Simulation summary

Calculations on wurtzite CdS (P63mc) with I on 1.39% of the S sites (2.8×10²⁰ cm⁻³) (periodic array of neutral dopants, at the undoped r2SCAN+rVV10 lattice, site symmetry 3m) with DFT (r2SCAN) (remark: not checked against measurements) yield a mean nearest-neighbor distance of I of 2.963 Å, a shortest nearest-neighbor distance of I of 2.954 Å, a longest nearest-neighbor distance of I of 2.990 Å, a displacement of I from the lattice site of 0.04 Å and a mean nearest-neighbor distance of the replaced atom in the undoped host of 2.534 Å.